| Formula | System | Method | Remark | ¹⁷O quadrupole coupling C_Q (eQV_zz/h) [MHz] | EFG asymmetry parameter η |
|---|---|---|---|---|---|
| amorphous InGaZnO₄ quenched at 270 K/ps | O atom (bonded to 2 In and 1 Ga; to 3 In and 1 Ga without the defect; 2.87 Å from the defect) at an O vacancy holding one H (charge +1; as H on metal; the missing O was bonded to 1 In and 3 Zn; nearest metals Zn at 1.9 Å, Zn at 2.3 Å, In at 2.6 Å, Zn at 2.9 Å and Ga at 3.2 Å) | DFT (r2SCAN) | such values missed their lab check; a learned potential made the glass; includes a lasting rearrangement of the glass | 5.49 | 0.49 |